First-principles data

r2SCAN meta-GGA run on (110) InP surface, 16.6 Å thick finished: valence band maximum below the vacuum level = 5.40 eV; vs experiment: ionisation energy = 5.68 eV (single crystal, (110) face, photoelectric threshold)
DFT (PBEsol) run on (112̄0) GaAl₃As₃Bi surface (space group R3m), 6.2 Å thick finished: valence band maximum below the vacuum level = 4.78 eV
DFT-LDA run on SnMoSe4 (space group P-6m2), As substituting for Se (next to 3 Mo), 1 in 16 finished: density of electronic states g(E) within roughly 0.4 eV on either side of the Fermi level = 0.303 states/eV per atom
DFT-LDA run on In2SeS (space group R3m), sheet, 2 layers (remark: doubtful) finished: valence band maximum below the vacuum level = 6.22 eV
GFN1-xTB (tight binding) run on CuAu-ordered GaAs₀.₅P₀.₅ finished: Debye temperature from elastic wave velocities = 315.8 K
HSE06 hybrid DFT run on ordered NaCl₀.₇₅Br₀.₂₅ (space group Immm), Se on the Cl site (SeCl) (site 1 of 2), 16.7% Se-doped, under -0.75% (100) epitaxial strain finished: theoretical largest spacing between adjacent energy levels near the Fermi level = 2.986 eV, theoretical energy separation between the highest filled and lowest empty states = 1.307 eV, total spin magnetic moment of the cell = 1 Bohr magnetons, max. atomic spin moment ms = 0.510 Bohr magnetons
DFT (PBE) run on (001) Fe₂TeO₆ surface (space group P4₂/mnm), 4.5 Å thick (remark: not the ground state) finished: surface formation energy = 1.07 J m⁻²
DFT-LDA run on Mg₃La₃TlGa₂ (space group P3), neutral Ga vacancy (VGa) (next to 3 La and 6 Mg), 27-atom supercell (remark: doubtful) finished: total spin magnetic moment of the cell = 0.000 Bohr magnetons, max. atomic spin moment ms = 0.000 Bohr magnetons